Calculated properties

OH-terminated α-Al$_{2}$O$_{3}$(1$\bar{1}$02) with terminal and bridging OH densities of 4.1 and 4.1 nm⁻², respectively, C atom (in C5H7O2; bonded to 3 H and C; one of 2 alike) of reacted acetylacetone (enol) (split into C5H7O2 (on Al) and H (on O)), adsorbate coverage of 0.82 per nm² by HSE06 ΔSCF on r²SCAN+rVV10 geometries (remark: other products may be lower) → C 1s binding energy (referenced to the vacuum level of the adsorbate-free surface, calibrated to one measured line) 290.26 eV
bare (111)-oriented copper surface, N atom (bonded to 2 C and W, and to Cu of the surface; one of 2 alike) of intact adsorbed W(NtBu)2(NMe2)2, adsorbate coverage of 0.67 per nm² by PBEsol ΔSCF on r²SCAN+rVV10 geometries (remark: not checked against measurements) → core-level N 1s binding-energy shift (relative to N bonded to 2 C and W in gaseous W(NtBu)2(NMe2)2, after adding the adsorbate-free surface's work function) 0.25 eV
diamond cubic Si (Fd-3m), interstitial Cu, charge 0, spin 1/2, about Td symmetry, nucleus: Si with 4 Si at 2.36 Å, 7.09 Å from the atom with the most spin, mean of 12 alike by DD-PBE0 on HSE06 geometries (remark: probably depends on the cell's size) → integrated spin magnetization in the atom's Voronoi volume 0.004 electrons
the reaction RuCp2* → Ru(cyclo[CCHCHCHCH])(Cp)* + H* on Ru(0001) by harmonic transition-state theory on r²SCAN+rVV10//rev-vdW-DF2 (remark: the same calculation in rev-vdW-DF2 missed its lab check on barriers; an adsorbate's ring lies on the surface, and has nearly left its metal) → base-10 logarithm of the per-site reverse rate constant in s⁻¹ at 300 °C and unit coverages -11.7
fluorinated ($\bar{1}$11) face of monoclinic-phase HfO$_{2}$ carrying 18.3 fluorine atoms per square nanometer, Cl atom (bonded to Ti, and to Hf of the surface) of intact adsorbed TiCl4, adsorbate coverage of 0.76 per nm² by r²SCAN ΔSCF on r²SCAN+rVV10 geometries (remark: not checked against measurements; the surface is metastable, as it has a lower form; partly dissociated, with a bond stretched by over 18%; a bond of the surface opens) → chemical shift ΔE$_{b}$ of the chlorine 2p3/2 binding energy relative to chlorine bonded to titanium in TiCl$_{4}$ vapour -0.65 eV, initial-state term of ΔE$_{B}$(Cl 2p3/2) relative to Cl attached to Ti in TiCl$_{4}$ gas 0.35 eV, core-hole screening part of the Cl 2p3/2 CLS relative to Cl bonded to Ti in an isolated TiCl$_{4}$ molecule -1.00 eV
amorphous In-Ga oxide (In:Ga = 2:1), O atom (bonded to 1 In and 2 Ga at 1.82 to 2.14 Å), defect-free, quenched sample 5 by r²SCAN with semicore states (remark: such values missed their lab check; a learned potential made the glass; the sign means little, as η is near 1) → ¹⁷O C_Q 4.21 MHz
initially bare InP(110), after adsorbing 5.4 Cl per nm², removal of one surface atom as PCl3(g), 1.47 nm² cell by RPBE//r²SCAN+rVV10 (remark: not checked against measurements; a rebuilt layer, which a real surface needn't reach; an upper bound) → removal energy at the easiest site found, with any ligands taken from the surface 1.97 eV
Ta$_{2}$AlC (P6$_{3}$/mmc), Au$_{Al}$ center by DFT (r2SCAN) (remark: not checked against measurements) → Au impurity formation energy, referenced to bulk Au and bulk Al 0.50 eV